Simulation summary

r2SCAN+rVV10 predicts that an m-HfO2 (001) slab in vacuum (P21/c, 6 cation layers) (with 1 × (3 O replaced by 2 N) on each face per 26 Å² cell) (remark: not checked against measurements; the k-mesh can miss a band edge) has an ionization energy averaged over both surfaces of 6.87 eV, an EA (average of both surfaces) of 3.22 eV and a computed band gap (counting any surface states) of 3.65 eV.